According to DFT-r2SCAN, Ba8 Pd2 Pt1 Rh1 (Cmmm) has an average QTAIM charge of Ba of 0.90 e, an average QTAIM charge of Rh of -1.96 e, an average QTAIM charge of Pd of -1.71 e and an average QTAIM charge of Pt of -1.84 e.

At the r2SCAN+rVV10 level, Ge1 Te4 Zr4 (C2/m) shows an elastic constant C<sub>11</sub> of 98.9 GPa, an elastic constant C<sub>12</sub> of 45.1 GPa, an elastic constant C<sub>13</sub> of 29.0 GPa, an elastic constant C<sub>22</sub> of 109 GPa, an elastic constant C<sub>23</sub> of 15.5 GPa and an elastic constant C<sub>33</sub> of 131 GPa.

At the DFT-r2SCAN level, Ba6 Ca1 Sr8 (R-3) shows a V<sub>zz</sub>(Ba) of 3.21 ×10²¹ V/m², an electric field gradient asymmetry η at the barium nucleus of 0.58, a Ba quadrupolar coupling magnitude of 18.3 MHz, a highest NQR transition frequency for Ba of 9.66 MHz, a V<sub>zz</sub>(Ca) of -0.27 ×10²¹ V/m² and an electric field gradient asymmetry η at the calcium nucleus of 0.00.

According to r2SCAN+rVV10, Au1 Se1 Sn4 Te2 (P2/m) has an average QTAIM charge of Au of -0.86 e, an average QTAIM charge of Sn of 0.73 e, an average QTAIM charge of Te of -0.60 e and an average QTAIM charge of Se of -0.88 e.